PBEsol run on ordered Al0.5Ga0.5As (P3m1, trigonal), (1,1) superlattice (remark: doubtful) finished: average volume per atom = 23 Å3/atom
PBE+D3(BJ) run on ordered CuAl0.5In0.5O2 (P3m1, trigonal), (1,1) superlattice finished: net spin moment = 0.1 μB per atom
PBE run on orthorhombic PtSi (remark: doubtful: the average over energy may be far from the value at the Fermi level itself, and can even change the other way) finished: DOS near EF (about ±0.4 eV) = 0.238 states/eV per atom
LDA run on ZnAl2S4 (zinc aluminum sulfide), 2D form, two monolayers stacked with a 180° twist, sulfur above sulfur (remark: doubtful) finished: electron work function = 3.5 eV
HSE06@PBE run on ordered YTa0.5Nb0.5O4 (P-4m2, tetragonal), (1,1) superlattice finished: calculated bandgap = 3.9 eV
PBEsol run on ZrPdSi2 (Pmn21) finished: mass per unit volume = 6.840 g/cm^3, mean nearest-neighbour distance = 2.561 angstrom, a = 4.002 angstrom, b-axis length = 5.843 angstrom, unit cell dimension c = 5.270 angstrom, mean Pd–neighbor distance (7 nearest neighbors) = 2.563 angstrom
PBE run on TaO2F (P4/mmm) finished: average volume per atom = 15 Å3/atom
PBE run on PdRuFe4 (Cmmm), 1 + 1 superlattice finished: heat of formation = 0.1 eV per atom
PBEsol run on SnGeSi4 (Pmma, orthorhombic), (2,2) superlattice finished: mass per unit volume = 3.727 g/cm^3, mean nearest-neighbour distance = 2.413 angstrom, a = 3.995 angstrom, b-axis length = 3.989 angstrom, unit cell dimension c = 16.98 angstrom, mean Ge–neighbor distance (4 nearest neighbors) = 2.419 angstrom
r²SCAN run on GeBi2Te4, 2D form, double layer, interlayer rotation 180°, Te at the Bi top site (remark: doubtful) finished: ionisation energy = 4.2 eV
mBJ run on ZnSnSe2 (zinc tin selenide) (Pm, monoclinic) finished: calculated bandgap = 0.8 eV
MACE-MPA-0 (machine-learned potential) run on intermetallic LaThZn4 (Pmmm, orthorhombic), (1,1) superlattice finished: incompressibility = 52 GPa
PBEsol run on Mg2ZnCdHg2Te6 (Pmn21, orthorhombic), (2,2) superlattice finished: average volume per atom = 33 Å3/atom
LDA run on B2AsSb (R3m) finished: average volume per atom = 16 Å3/atom
r2SCAN+rVV10 run on SnS2 (tin sulfide), 2D form, double layer, interlayer rotation 180°, S at the Sn top site finished: electron affinity (EA) = 5.3 eV
PBE run on intermetallic SrPdPt (Imma, orthorhombic), (1,1) superlattice finished: average volume per atom = 21 Å3/atom